First-principles data

Task: estimate the r2SCAN result for TiSi2O6 in C2, monoclinic.
Answer: mean distance from the Ti site to its 4 nearest neighbours 1.809 Å

Task: estimate the PBE result for ordered Hf0.5Ti0.5O2 in P21/m, monoclinic.
Answer: mean distance from the Ti site to its 4 nearest neighbours 1.959 Å